DFT results

We ran RPBE//rev-vdW-DF2 on HCOO adsorbed on Mo(110) precovered with 1.1 PhMe per nm² (1.75 nm² cell) (remark: the same calculation in rev-vdW-DF2 missed its lab check on clean surfaces; the clean surface's cell may differ in width) and found that its change in E_ads with respect to the pristine surface (positive = less strongly bound) is -0.03 eV.
We ran rev-vdW-DF2 on the reaction SiH3CH3* → CH3* + SiH3* on Ru/Si-terminated CsCl-type RuSi(110) precovered with 2.1 tmm per nm² (0.97 nm² cell, tmm: trimethylenemethane) (remark: this method missed its lab check on clean surfaces' barriers; the surface itself rearranges) and found that its E_a,rev (from separately adsorbed products) is 1.71 eV, its transition-state energy relative to the gas-phase reactant is 0.55 eV and its coverage-induced shift of the transition-state energy from its clean-surface value, both relative to the gas phase is 0.81 eV.